Relaxed structures from a DFT study of cleavage through a sheet of Pt on Mo sites in the (100) plane of Mo (Im-3m); 2.52 Pt per nm² or 1 per 4 primitive cells of the plane, neutral cell, cut between atomic planes 1.58 Å apart

They can include metastable forms, forms that only their symmetry keeps from distorting, and reference structures, such as a clean host or a free molecule. Many lattices were held, and may come from another functional. Learned potentials proposed many of the starting structures, and made any amorphous part.

A slab (39 Mo and 1 Pt atoms), relaxed in r2SCAN with the first 8 atoms held:
40
Lattice="6.3028 0 0 0 6.3028 0 0 0 26.7" pbc="T T F"
Mo 1.576 1.576 12.553
Mo 4.727 1.576 12.553
Mo 1.576 4.727 12.553
Mo 4.727 4.727 12.553
Mo 0 0 14.128
Mo 3.152 0 14.128
Mo 0 3.151 14.128
Mo 3.152 3.151 14.128
Mo 1.406 1.406 6.367
Mo 4.899 1.743 6.366
Mo 4.557 4.557 6.368
Mo 1.743 4.899 6.366
Mo 3.162 0.008 7.796
Mo 3.141 3.14 7.794
Mo 0.008 3.161 7.796
Mo 6.295 6.295 7.803
Mo 1.575 1.574 9.409
Mo 4.73 1.579 9.408
Mo 1.58 4.729 9.408
Mo 4.724 4.724 9.408
Mo 3.151 0 10.963
Mo 0 3.151 10.963
Mo 3.151 3.15 10.954
Mo 6.302 6.302 10.967
Mo 1.58 1.579 15.736
Mo 4.725 1.576 15.735
Mo 1.576 4.725 15.735
Mo 4.726 4.725 15.736
Mo 0 0 17.229
Mo 3.153 0 17.261
Mo 0 3.152 17.261
Mo 3.151 3.151 17.293
Mo 1.54 1.539 18.909
Mo 4.765 1.541 18.907
Mo 1.541 4.765 18.907
Mo 4.763 4.763 18.908
Mo 6.296 6.295 20.247
Mo 3.154 0.006 20.257
Mo 0.006 3.154 20.257
Pt 3.152 3.152 20.265

A periodic cell of the crystal with a sheet of the guest (Mo39Pt), relaxed in r2SCAN with its height free:
{"group": "P4/mmm", "cell": {"a": 6.303, "c": 15.746}, "sites": [["Mo", "1b", 0, 0, 0.5], ["Mo", "2e", 0, 0.5, 0.5], ["Mo", "2g", 0, 0, 0.0996], ["Mo", "2g", 0, 0, 0.2977], ["Mo", "2h", 0.5, 0.5, 0.1011], ["Mo", "2h", 0.5, 0.5, 0.304], ["Mo", "4i", 0, 0.5, 0.0998], ["Mo", "4i", 0, 0.5, 0.2999], ["Mo", "4j", 0.2501, 0.2501, 0], ["Mo", "8r", 0.2448, 0.2448, 0.3984], ["Mo", "8r", 0.2503, 0.2503, 0.2001], ["Pt", "1d", 0.5, 0.5, 0.5]]}
